First-principles data

Task: estimate the r2SCAN result for LiLaS2 in P21/c, no. 14.
Answer: rms displacement at 298 K (Li, a) 0.125 Å, rms displacement at 298 K (Li, b) 0.114 Å, rms displacement at 298 K (Li, c) 0.189 Å, rms displacement at 298 K (La, a) 0.086 Å, rms displacement at 298 K (La, b) 0.082 Å and rms displacement at 298 K (La, c) 0.090 Å

Task: estimate the r2SCAN result for Zr5Pb3Se in P63/mcm, no. 193.
Answer: rms displacement at 298 K (Zr, c) 0.083 Å, rms displacement at 298 K (Zr, perpendicular to c) 0.073 Å, rms displacement at 298 K (Pb, c) 0.082 Å, rms displacement at 298 K (Pb, perpendicular to c) 0.070 Å, rms displacement at 298 K (Se, c) 0.063 Å and rms displacement at 298 K (Se, perpendicular to c) 0.086 Å

Q: What does r2SCAN give for CaSiTeO6 in P312, no. 149?
A: The rms displacement at 298 K (O, c) is 0.080 Å and the rms displacement at 298 K (O, perpendicular to c) is 0.071 Å.

Q: What does r2SCAN+U give for Ba3CoSb2O9 in P-3m1?
A: The rms displacement at 298 K (Ba, c) is 0.072 Å, the rms displacement at 298 K (Ba, perpendicular to c) is 0.072 Å, the rms displacement at 298 K (Co, c) is 0.071 Å, the rms displacement at 298 K (Co, perpendicular to c) is 0.068 Å, the rms displacement at 298 K (Sb, c) is 0.050 Å and the rms displacement at 298 K (Sb, perpendicular to c) is 0.051 Å.